Crystal, System, Method, Remark, Result
bare TiN(100), "reaction Ru(cymene)(chd) → Ru(cymene)* + chd* (Ru(cymene)(chd) = (1,3-cyclohexadiene)(p-cymene)ruthenium) at a full inhibitor layer of acetic acid (bound by AcOH → C2H3O2* + ½ H2; 5.6 per nm²), 1.78 nm² cell, gas at 10 Pa", transition-state theory on optB88-vdW//r2SCAN+rVV10, "not checked against measurements; a surface atom is drawn up, over an unknown barrier; from a constrained structure, not a true saddle; its electronic state is in doubt; the inhibitors move aside, over an unknown barrier; with estimated vibrations", "lg(k/s⁻¹) for the reaction starting from the adsorbed state, 250 °C -50.0"
"SiOCH model surface of methylated a-SiO2 (2.8 Si-CH3/nm², 1.4 OH/nm²)", "reaction O-[C3H9Si]* + Cu(hfac)2 → O-Cu(hfac)* + [C3H9Si]hfac (Cu(hfac)2 = bis(hexafluoroacetylacetonato)copper) at a full inhibitor layer of (dimethylamino)trimethylsilane (bound by SiMe3(NMe2) + H* → SiC3H9* + C2H7N; 0.7 per nm²), 1.45 nm² periodic slab, gas held at 10 Pa", transition-state theory on optB88-vdW//r2SCAN+rVV10, not checked against measurements; an unconfirmed saddle; crowded by its periodic images; one patch of a glass that a learned potential made; the slab may have a lower form; with estimated vibrations, "lg(k/s⁻¹) for the reaction starting from the adsorbed state, 250 °C -7.6"
OH-terminated amorphous HfO2 (6.7 OH nm⁻²), "reaction Ge2H6 → GeH2(GeH3)* + H*, 1.19 nm² periodic slab, gas held at 10 Pa", transition-state theory on rev-vdW-DF2//r2SCAN+rVV10, this method missed its lab check on sticking probabilities; one patch of a glass that a learned potential made; other bonds change too; with estimated vibrations, "lg(k/s⁻¹) for the reaction starting from the adsorbed state, 250 °C -1.9"
clean Mo(110) surface, "reaction Mo(PhEt)2 → C16H19Mo* + H* (by C-H scission; Mo(PhEt)2 = bis(ethylbenzene)molybdenum) at a full inhibitor layer of butylphosphonic acid (bound by BuPO3H2 → PC4H10O3* + ½ H2; 5.9 per nm²), less one molecule per cell,, 1.54 nm² periodic slab, gas held at 10 Pa", transition-state theory on optB88-vdW//r2SCAN+rVV10, "not checked against measurements; a structure isn't fully relaxed; from a constrained structure, not a true saddle; the reference layer relaxed to a lower form; with estimated vibrations", "lg(k/s⁻¹) for the reaction starting from the adsorbed state, 250 °C -34.4"
"native oxide of Co metal (wurtzite CoO(0001) model, 5.7 bridging OH groups per nm²)", "reaction MoCl5 → MoCl4* + Cl* at a full inhibitor layer of butylphosphonic acid (bound by BuPO3H2 → PC4H10O3* + H*; 2.8 per nm²), 1.40 nm² periodic slab, gas held at 10 Pa", transition-state theory on rev-vdW-DF2//r2SCAN+rVV10, "not checked against measurements; from a constrained structure, not a true saddle; this method nearly closes the oxide's gap; with estimated vibrations", "lg(k/s⁻¹) for the reaction starting from the adsorbed state, 400 °C 4.2"
clean Cu(111) surface, "reaction [C5H4N]* + Ru(tmm)(CO)3 → [C5H4N]Ru(tmm)(CO)2* + CO (Ru(tmm)(CO)3 = tricarbonyl(trimethylenemethane)ruthenium) at a full inhibitor layer of pyridine (bound by pyridine → C5H4N* + ½ H2; 4.7 per nm²), less one molecule per cell,, 1.48 nm² periodic slab, gas held at 10 Pa", transition-state theory on rev-vdW-DF2//r2SCAN+rVV10, "not checked against measurements; from a constrained structure, not a true saddle; with estimated vibrations", "lg(k/s⁻¹) for the reaction starting from the adsorbed state, 250 °C -18.2"
a-MoO3 surface (4.1 OH nm⁻²) representing the native oxide of molybdenum, "reaction Mo(PhEt)2 → C16H19Mo* + H* (by C-H scission; Mo(PhEt)2 = bis(ethylbenzene)molybdenum), 1.46 nm² periodic slab, gas held at 10 Pa", transition-state theory on rev-vdW-DF2//r2SCAN+rVV10, this method missed its lab check on sticking probabilities; a higher saddle may lie on the way; a lower path may exist; one patch of a glass that a learned potential made; with estimated vibrations, "lg(k/s⁻¹) for the reaction starting from the adsorbed state, 250 °C -11.4"
clean W(110) surface, "reaction [C4H9S]* + Mo(cht)(CO)3 → [C4H9S]Mo(cht)(CO)2* + CO (Mo(cht)(CO)3 = tricarbonyl(cycloheptatriene)molybdenum) at a full inhibitor layer of butanethiol (bound by BuSH → C4H9S* + ½ H2; 6.1 per nm²), 1.48 nm² periodic slab, gas held at 10 Pa", transition-state theory on optB88-vdW//r2SCAN+rVV10, "not checked against measurements; from a constrained structure, not a true saddle; its electronic state is in doubt; with estimated vibrations", "lg(k/s⁻¹) for the reaction starting from the adsorbed state, 250 °C -66.8"